Calculated properties

| formula | case | functional | remark | result |
|---|---|---|---|---|
| gaseous [LiBr]2 | name: lithium bromide dimer | G0W0@ωB97X-D3(BJ)//ωB97X-D3(BJ) | not checked against measurements | negative of the energy of occupied level 2 relative to vacuum, counted from the highest, degenerate levels grouped 10.4 eV; negative of the energy of occupied level 3 relative to vacuum, counted from the highest, degenerate levels grouped 10.5 eV; negative of the energy of occupied level 4 relative to vacuum, counted from the highest, degenerate levels grouped 10.7 eV; negative of the energy of occupied level 5 relative to vacuum, counted from the highest, degenerate levels grouped 11.5 eV; negative of the energy of occupied level 6 relative to vacuum, counted from the highest, degenerate levels grouped 22.8 eV |
| gaseous ZnEt(nPr) | name: ethyl(propyl)zinc | G0W0@ωB97X-D3(BJ)//ωB97X-D3(BJ) | not checked against measurements | negative of the energy of occupied level 2 relative to vacuum, counted from the highest, degenerate levels grouped 10.6 eV; negative of the energy of occupied level 3 relative to vacuum, counted from the highest, degenerate levels grouped 11.9 eV; negative of the energy of occupied level 4 relative to vacuum, counted from the highest, degenerate levels grouped 11.9 eV; negative of the energy of occupied level 5 relative to vacuum, counted from the highest, degenerate levels grouped 12.2 eV; negative of the energy of occupied level 6 relative to vacuum, counted from the highest, degenerate levels grouped 12.7 eV; negative of the energy of occupied level 7 relative to vacuum, counted from the highest, degenerate levels grouped 13.6 eV |